reaction step from IrF6* and BH2* to IrF5* and BH2F* on the Ir(211) facet | harmonic transition-state theory on optB88-vdW//rev-vdW-DF2 (remark: the same calculation in rev-vdW-DF2 missed its lab check on barriers; DFT didn't follow the whole path; further bonds break past the saddle) | log10 of the forward rate constant in s⁻¹ at 200 °C, per site at unit coverages 8.8 | log10 of the forward rate constant in s⁻¹ at 300 °C, per site at unit coverages 9.6 | log10 of the forward rate constant in s⁻¹ at 400 °C, per site at unit coverages 10.1